{"compound": "Ga7AlN5As3", "space_group": "P3m1", "system": "-1.5% biaxial strain in the (0001) plane", "method": "PBEsol", "lowest optical phonon at the zone centre (negative if imaginary) [cm⁻¹]": 36.48}
{"compound": "ordered Fe₃Al₀.₅Ga₀.₅Si₂", "space_group": "No. 139", "method": "LDA", "remark": "doubtful: it includes the strain energy of another functional's geometry", "energy of mixing from Fe3AlSi2 and Fe3GaSi2 in the P4/mmm structure [meV/atom]": -1.511}
{"compound": "H₂ILi", "space_group": "No. 11", "method": "r2SCAN+D4", "mean electron effective mass [electron masses]": 0.58}
{"compound": "ordered MgAsS₂Br₀.₅Cl₀.₅", "space_group": "No. 8", "method": "r2SCAN", "formation energy [eV per atom]": -1.00}